At the PBEsol+DMFT level, NbSO in Pm shows a largest paramagnetic-state d-shell local moment at long times of 0.121 Bohr magnetons, a largest instantaneous d-electron local moment of 1.592 Bohr magnetons and a quasiparticle mass renormalisation of 1.107. At the r²SCAN+D4 level, B7NSb6 in R3 shows a hole effective mass (harmonic mean over directions) of 0.850 mₑ. According to r2SCAN meta-GGA, La2Au3Si in Pmm2 has an electronic density of states near the Fermi level (within about 0.2 eV) of 0.604 states/eV per atom, a ħω_p (directional average) of 3.463 eV and an orientation-averaged ρλ product of 18.96 10⁻¹⁶ Ω m². According to PET-OMat-S (machine-learned potential), NaAgMgSiTe4 in I-4 (remark: without LO-TO splitting) has a highest Γ-point phonon frequency of 336 cm^-1.